Computed values

At the r²SCAN + harmonic transition-state theory level, a dangling bond on an N atom bonded to two Si, near the Si3N4–Si(001) interface (1.6 Å into the amorphous Si3N4 from interface 1, total charge 0, reaction: N-H → bare N + H on a nearby anion) (remark: one path at one site in one model; only H's modes are counted; no tunnelling; not checked against measurements) shows a forward H/D kinetic isotope effect at 125 °C of 3.9, a forward H/D kinetic isotope effect at 400 °C of 2.4, a H/D KIE for the reverse step at 125 °C of 3.7 and a H/D KIE for the reverse step at 400 °C of 2.3. According to r²SCAN + harmonic transition-state theory, a-ZrO2/a-Al2O3 interface with a nearby oxygen vacancy (0.1 Å into the amorphous Al2O3 from interface 1, total charge +1, reaction: H in the O vacancy → the vacancy + H on a nearby anion) (remark: one path at one site in one model; an end point may not be fully relaxed; the reactants have a lower arrangement; only H's modes are counted; no tunnelling; not checked against measurements) has a forward H/D kinetic isotope effect at 125 °C of 1.8 and a forward H/D kinetic isotope effect at 400 °C of 1.6. At the r²SCAN + harmonic transition-state theory level, an O vacancy near the interface of SiO2 on Si0.75Ge0.25(001) strained to Si (0.9 Å into the Si0.75Ge0.25 from interface 1, total charge 0, reaction: Si-Si + H2O → Si-OH + H-Si) (remark: one path at one site in one model; only H's modes are counted, with one too many at the saddle; no tunnelling; not checked against measurements) shows a forward H/D kinetic isotope effect at 125 °C of 2.9, a forward H/D kinetic isotope effect at 400 °C of 1.8, a H/D KIE for the reverse step at 125 °C of 1.2 and a H/D KIE for the reverse step at 400 °C of 1.1. According to r²SCAN+rVV10 + harmonic transition-state theory, an N vacancy near the interface of h-BN on monolayer WSe2 (1.9 Å into the h-BN from interface 1, total charge +1, reaction: the N vacancy + H2 → 2 H on its cations) (remark: one path at one site in one model; an end point may not be fully relaxed; may include a change elsewhere in the stack; only H's modes are counted; no tunnelling; not checked against measurements) has a forward H/D kinetic isotope effect at 125 °C of 1.3, a forward H/D kinetic isotope effect at 400 °C of 1.6, a H/D KIE for the reverse step at 125 °C of 1.8 and a H/D KIE for the reverse step at 400 °C of 1.5. According to r²SCAN + harmonic transition-state theory, a-HfO2/a-InGa3Zn2O8 interface with a nearby oxygen vacancy (5.8 Å into the amorphous HfO2 from interface 1, total charge +1, reaction: H in the O vacancy → the vacancy + H on a nearby anion) (remark: one path at one site in one model; may include a change elsewhere in the stack; a lower spin state wasn't relaxed; only H's modes are counted; no tunnelling; not checked against measurements) has a forward H/D kinetic isotope effect at 125 °C of 1.9 and a forward H/D kinetic isotope effect at 400 °C of 1.6. According to r²SCAN + harmonic transition-state theory, an N dangling bond (backed by two Si and one Al) near the interface of Si3N4 on the polar faces of Al0.25Ga0.75N (1.2 Å into the amorphous Si3N4 from interface 1, the metal face, (0001), of Al0.25Ga0.75N against Si3N4, total charge 0, reaction: N-H + H′2 → N-H′ + HH′) (remark: one path at one site in one model; an end point may not be fully relaxed; more than one step, with one saddle converged; only H's modes are counted; no tunnelling; not checked against measurements) has a forward H/D kinetic isotope effect at 125 °C of 4.2 and a forward H/D kinetic isotope effect at 400 °C of 2.8. According to r²SCAN + harmonic transition-state theory, regular O site near the interface between amorphous InGaZn4O7 and amorphous HfO2 on top of it (2.7 Å into the amorphous InGaZn4O7 from interface 1, total charge +1, reaction: O-H → H on another O, sought towards the channel's middle) (remark: one path at one site in one model; only H's modes are counted, with one too many at the saddle; no tunnelling; not checked against measurements) has a forward H/D kinetic isotope effect at 125 °C of 2.4, a forward H/D kinetic isotope effect at 400 °C of 1.6, a H/D KIE for the reverse step at 125 °C of 2.6 and a H/D KIE for the reverse step at 400 °C of 1.7. According to r²SCAN + harmonic transition-state theory, an O vacancy close to the interface between Al2O3 and the cation-terminated (001) surface of In0.5Ga0.5As (2.0 Å into the amorphous Al2O3 from interface 1, the upper cation-terminated (001) face of In0.5Ga0.5As against Al2O3, total charge +1, reaction: H in the O vacancy → the vacancy + H on a nearby anion) (remark: one path at one site in one model; the reactants have a lower arrangement; only H's modes are counted; no tunnelling; not checked against measurements) has a forward H/D kinetic isotope effect at 125 °C of 1.9 and a forward H/D kinetic isotope effect at 400 °C of 1.6. According to r²SCAN + harmonic transition-state theory, a-Al2O3/a-InGa3Zn2O8 interface with a nearby oxygen vacancy (2.6 Å into the amorphous InGa3Zn2O8 from interface 1, total charge +1, reaction: H in the O vacancy → the vacancy + H on a nearby anion) (remark: one path at one site in one model; only H's modes are counted; no tunnelling; not checked against measurements) has a forward H/D kinetic isotope effect at 125 °C of 1.9 and a forward H/D kinetic isotope effect at 400 °C of 1.6. At the r²SCAN + harmonic transition-state theory level, a-Al2O3/a-InGaZn4O7 interface with a nearby oxygen vacancy (6.7 Å into the amorphous InGaZn4O7 from interface 2, total charge 0, reaction: the O vacancy + H2 → 2 H on its cations) (remark: one path at one site in one model; only H's modes are counted; no tunnelling; not checked against measurements) shows a forward H/D kinetic isotope effect at 125 °C of 4.8 and a forward H/D kinetic isotope effect at 400 °C of 2.9. According to r²SCAN + harmonic transition-state theory, a-HfO2/a-In2O3 interface with a nearby oxygen vacancy (2.4 Å into the amorphous In2O3 from interface 1, total charge +2, reaction: H in the O vacancy + H on a nearby anion → the vacancy + H2) (remark: one path at one site in one model; may include a change elsewhere in the stack; the reactants have a lower arrangement; only H's modes are counted, with one too many at the saddle; no tunnelling; not checked against measurements) has a forward H/D kinetic isotope effect at 125 °C of 1.2 and a forward H/D kinetic isotope effect at 400 °C of 1.0. According to r²SCAN + harmonic transition-state theory, a missing O atom near the interface of SiO2 with 4H-SiC(11-20) (0.0 Å into the amorphous SiO2 from interface 1, total charge 0, reaction: Si-Si + H2O → Si-OH + H-Si) (remark: one path at one site in one model; an end point may not be fully relaxed; may include a change elsewhere in the stack; only H's modes are counted; no tunnelling; not checked against measurements) has a forward H/D kinetic isotope effect at 125 °C of 4.9, a forward H/D kinetic isotope effect at 400 °C of 2.7, a H/D KIE for the reverse step at 125 °C of 2.7 and a H/D KIE for the reverse step at 400 °C of 1.9. According to r²SCAN + harmonic transition-state theory, a near-interfacial O vacancy in the Al2O3/GaAs(001) heterostructure (As-terminated substrate) (1.8 Å into the amorphous Al2O3 from interface 1, the upper As-terminated (001) face of GaAs against Al2O3, total charge +1, reaction: H in the O vacancy → the vacancy + H on a nearby anion) (remark: one path at one site in one model; only H's modes are counted; no tunnelling; not checked against measurements) has a forward H/D kinetic isotope effect at 125 °C of 2.0, a forward H/D kinetic isotope effect at 400 °C of 1.6, a H/D KIE for the reverse step at 125 °C of 3.8 and a H/D KIE for the reverse step at 400 °C of 2.3. According to r²SCAN+rVV10 + harmonic transition-state theory, an O vacancy near the a-HfO2/monolayer-WSe2 interface (2.0 Å into the amorphous HfO2 from interface 1, total charge +1, reaction: H in the O vacancy → the vacancy + H on a nearby anion) (remark: one path at one site in one model; only H's modes are counted; no tunnelling; not checked against measurements) has a forward H/D kinetic isotope effect at 125 °C of 1.5, a forward H/D kinetic isotope effect at 400 °C of 1.4, a H/D KIE for the reverse step at 125 °C of 4.8 and a H/D KIE for the reverse step at 400 °C of 2.7. According to r²SCAN + harmonic transition-state theory, an O vacancy near the interface of amorphous Al2O3 on amorphous In3GaZn2O8 (0.6 Å into the amorphous In3GaZn2O8 from interface 2, total charge 0, reaction: the O vacancy + H2 → 2 H on its cations) (remark: one path at one site in one model; more than one step, with one saddle converged; a lower spin state wasn't relaxed; only H's modes are counted; no tunnelling; not checked against measurements) has a forward H/D kinetic isotope effect at 125 °C of 3.1 and a forward H/D kinetic isotope effect at 400 °C of 2.4. At the r²SCAN + harmonic transition-state theory level, a Ga dangling bond (backed by three N) near the interface of Si3N4 on the polar faces of GaN (0.6 Å into the GaN from interface 1, the Ga face, (0001), of GaN against Si3N4, total charge 0, reaction: Ga-H → bare Ga + H on a nearby anion) (remark: one path at one site in one model; a route with other bond changes is lower; only H's modes are counted; no tunnelling; not checked against measurements) shows a forward H/D kinetic isotope effect at 125 °C of 1.7, a forward H/D kinetic isotope effect at 400 °C of 1.5, a H/D KIE for the reverse step at 125 °C of 4.7 and a H/D KIE for the reverse step at 400 °C of 2.6.